Simulation summary

With r2SCAN+rVV10 with HSE06 band edges, we obtain for P-3m1 Ge2Sb2Te5(0001) on I41/a CaZnF4(001) a valence band discontinuity ΔE$_{v}$ (positive if higher in Ge$_{2}$Sb$_{2}$Te$_{5}$) of 5.54 eV and a conduction band discontinuity ΔE$_{c}$ (positive if higher in Ge$_{2}$Sb$_{2}$Te$_{5}$) of -1.95 eV. With r2SCAN+rVV10, we obtain for NiSi(111) deposited on GeSb$_{2}$Te$_{4}$(0001) (remark: this method failed a lab check: work of separation) a work of separation of 1.15 J m⁻². With r2SCAN+rVV10, we obtain for the 2D heterostructure AlOCl/CdPSe$_{3}$ an interlayer binding energy of 10.8 meV/Å^2, a vdW gap width of 3.49 Å and an interfacial dipole step ΔV of -0.0706 eV. Calculations on BiOBr(001) deposited on tetragonal BaTiO$_{3}$(100) with r2SCAN+rVV10 yield a work of separation of 0.491 J m⁻², a shortest interatomic distance across the interface of 2.87 Å and an interface dipole barrier of -0.833 eV. Calculations on P63/mmc RhTe(10-10) on Pnma Ca3SiO(100) with r2SCAN+rVV10 with HSE06 band edges (remark: this method failed a lab check: a barrier's change between two metals on one substrate) yield an n-type barrier height of 0.824 eV and a p-type barrier height of -0.270 eV. With r2SCAN, we obtain for a Ti$_{3}$Al gate electrode on a-Al$_{2}$O$_{3}$ (remark: a learned potential made the glass; this method failed a lab check: effective work function on HfO₂) an effective gate work function φ$_{m}$,eff of 3.77 eV. Calculations on Na$_{2}$Se(111) deposited on SrMg$_{2}$Bi$_{2}$(0001) with r2SCAN+rVV10 yield a work of separation of 0.898 J m⁻², a shortest interatomic distance across the interface of 2.68 Å and an interface dipole barrier of -1.58 eV. With r2SCAN+rVV10, we obtain for Fm-3m Au(111) on R-3 BiI3(0001) (remark: this method failed a lab check: work of separation) a work of separation of 0.433 J m⁻². Calculations on Fm-3m Ag(100) on R-3m KLaS2(10-14) with r2SCAN+rVV10 (remark: this method failed a lab check: work of separation) yield a work of separation of 0.735 J m⁻². Calculations on scandium hafnium nitride (Sc$_{3}$Hf$_{5}$N$_{8}$) in R$\bar{3}$m with r2SCAN+rVV10 yield a work of adhesion W$_{ad}$ on MgO(001) (r2SCAN+rVV10) of 0.72 J m⁻². With r2SCAN+rVV10, we obtain for Si(100) deposited on GaSb(100) a work of separation of 1.61 J m⁻², a shortest interatomic distance across the interface of 2.38 Å and an interface dipole barrier of 0.530 eV. With HSE06 with spin–orbit coupling, we obtain for the Si$_{0.65625}$Ge$_{0.34375}$/Si$_{0.375}$Ge$_{0.625}$ heterojunction, pseudomorphic on Si(001) a conduction band discontinuity ΔE$_{c}$ (positive if higher in Si$_{0.375}$Ge$_{0.625}$) of 0.112 eV, a valence band discontinuity ΔE$_{v}$ (positive if higher in Si$_{0.65625}$Ge$_{0.34375}$) of -0.295 eV, a calculated E$_{g}$(Si$_{0.65625}$Ge$_{0.34375}$) of 0.875 eV and a calculated E$_{g}$(Si$_{0.375}$Ge$_{0.625}$) of 0.693 eV. With r2SCAN+rVV10 with HSE06 band edges, we obtain for the PbO(100)/rhombohedral CuAlO$_{2}$(11$\bar{2}$0) heterojunction a valence band discontinuity ΔE$_{v}$ (positive if higher in PbO) of -0.917 eV and a conduction band discontinuity ΔE$_{c}$ (positive if higher in PbO) of -1.51 eV. Calculations on TiPtSn(100) deposited on Si(100), fit 2 with r2SCAN+rVV10 yield a work of separation of 2.47 J m⁻², a shortest interatomic distance across the interface of 2.38 Å and an interface dipole barrier of -0.518 eV. With r2SCAN+rVV10, we obtain for the Au(111)/quartz-structured GeO$_{2}$(0001) interface an interfacial spacing d of 2.98 Å. Calculations on NbB(010) deposited on InGaAs$_{2}$(112) [zincblende (110)] with r2SCAN+rVV10 (remark: this method failed a lab check: work of separation) yield a work of separation of 2.93 J m⁻². With r2SCAN+rVV10, we obtain for barium calcium phosphide (Ba$_{2}$CaP$_{2}$) in P2$_{1}$/c a total magnetic moment per atom of 0.00 Bohr magnetons per atom. With r2SCAN+rVV10 with HSE06 band edges, we obtain for Fm-3m Cu(100) on Pm-3m Ca3PN(100), fit 3 (remark: this method failed a lab check: a barrier's change between two metals on one substrate) an n-type barrier height of 1.38 eV and a p-type barrier height of 0.241 eV. With r2SCAN+rVV10 with HSE06 band edges, we obtain for the AlAs(110)/Cu$_{2}$CdSnS$_{4}$(103) heterojunction, fit 3 a valence band discontinuity ΔE$_{v}$ (positive if higher in AlAs) of 0.394 eV and a conduction band discontinuity ΔE$_{c}$ (positive if higher in AlAs) of 1.30 eV. Calculations on PdAs$_{2}$(110)/KCuO$_{2}$(110) with r2SCAN+rVV10 with HSE06 band edges (remark: this method failed a lab check: a barrier's change between two metals on one substrate) yield an n-type barrier height of 0.525 eV and a p-type barrier height of 2.42 eV. Calculations on I-42d CuGaS2(101) on P31c Si3N4(10-10) with r2SCAN+rVV10 yield a work of separation of 1.40 J m⁻², a shortest interatomic distance across the interface of 1.89 Å and an interface dipole barrier of -0.407 eV. Calculations on CdGeIn$_{2}$N$_{4}$ in Pmn2$_{1}$ with an estimate of the branch point (r2SCAN) yield a charge neutrality level above the VBM of 1.57 eV. With r2SCAN+rVV10, we obtain for Pnma BaBr2(100) on Immm Rb2PtS2(001) a work of separation of 0.193 J m⁻², a shortest interatomic distance across the interface of 3.40 Å and an interface dipole barrier of 0.665 eV. Calculations on P4/mbm V3B2(100) on P21/c LaTaO4(001) with r2SCAN+rVV10 yield a shortest interatomic distance across the interface of 1.89 Å and an interface dipole barrier of 0.326 eV.